With HISS, we obtain for an ultrathin sheet of ordered MoS1.25Se0.5Te0.25 (Pm, no. 6) (1 ML) a me* of 0.43 m₀.
Calculations on Cs2BaSn2S4 (C2/m, no. 12) with PBEsol yield a me* of 0.39 m₀.
Calculations on an ultrathin sheet of ZnPS3 (P-1, no. 2) (1 ML) with rVV10 yield a me* of 0.38 m₀.
With PBEsol, we obtain for MgGaAlS3Se (P1, no. 1) a me* of 0.27 m₀.
Calculations on Cs2Cd2OSe2 (C2/m) with PBEsol yield a me* of 0.21 m₀.
With PBEsol, we obtain for ordered Mg0.5Cd0.25Hg0.25Se (P3m1, no. 156) a me* of 0.07 m₀.
With LDA, we obtain for LaBiO4 (C2/c) a me* of 0.38 m₀.
Calculations on MgGeN2 (I-42d) with LDA yield a me* of 0.25 m₀.
Calculations on Ca4GeTe3Se2 (P1, no. 1) with r²SCAN (remark: doubtful) yield a me* of 0.45 m₀.
Calculations on Ca3Mg6Sb2PAs3 (P31m, no. 157) with PBEsol yield a me* of 0.35 m₀.
With LDA, we obtain for CrSeBr (P3m1, no. 156) (remark: doubtful) a me* of 1.47 m₀.
Calculations on Cs2AcBiTe4 (P2/m, no. 10) with PBEsol (remark: doubtful) yield a me* of 0.25 m₀.
With PBEsol, we obtain for ZnCd7S8 (Cm) a me* of 0.12 m₀.
Calculations on AuBS2 (P21) with PBEsol (remark: doubtful) yield a me* of 0.69 m₀.
With PBEsol, we obtain for Ga2B3P5 (Cm) (remark: doubtful) a me* of 0.36 m₀.
With r2SCAN+D3(BJ), we obtain for Mg2SbAsSe6 (R3) a me* of 0.53 m₀.
Calculations on Tl2HgSnS4 (C2) with SCAN+rVV10 yield a me* of 0.46 m₀.
With LDA, we obtain for RbAgI2 (I-4m2, no. 119) a me* of 0.23 m₀.
Calculations on KLiAgVO4 (I-4, no. 82) with HSE06 yield a me* of 1.03 m₀.
Calculations on K2AgAuS2 (C2/m, no. 12) with TASK yield a me* of 0.53 m₀.
Calculations on Cs2AgAuCl2Br4 (I4/mmm, no. 139) with PBEsol yield a me* of 0.24 m₀.
Calculations on Rb2CaZn2Se2S2 (Cm, no. 8) with TASK yield a me* of 0.53 m₀.
Calculations on a sheet of ZrSnPtS6 (Cm) (2 layers) with HSE03 yield a me* of 1.17 m₀.
With PBEsol, we obtain for ordered Sc0.75In0.125Ga0.125N (C2, no. 5) a me* of 0.43 m₀.
Calculations on RbAgHgTe2 (C2/m, no. 12) with mBEEF (remark: doubtful) yield a me* of 0.22 m₀.
Calculations on an ultrathin sheet of ZrTeS4 (P2/m, no. 10) (4-layer) with r2SCAN+rVV10 (remark: doubtful) yield a me* of 0.39 m₀.
Calculations on AgLiCdSiSeS3 (P1, no. 1) with PBEsol yield a me* of 0.23 m₀.
With BEEF-vdW, we obtain for CaSe2O5 (C2/c, no. 15) a me* of 2.76 m₀.
Calculations on an ultrathin sheet of ordered ZrS1.75Se0.25 (Cm, no. 8) (3-layer) with LDA yield a me* of 0.43 m₀.
With r2SCAN+rVV10+SOC, we obtain for Zr2TiS3Se3 (Cm) (remark: doubtful) a me* of 0.66 m₀.
Calculations on ordered In0.25Al0.75As0.75Sb0.25 (P3m1, no. 156) with PBEsol yield a me* of 0.07 m₀.
With PBEsol, we obtain for Cu2NbVO6 (R3, no. 146) a me* of 1.85 m₀.